Simulation summary

| Compound | Symmetry | Method | Energy of formation [eV/atom] |
|---|---|---|---|
| SrHF | P4/nmm | r2SCAN meta-GGA | -2.44 |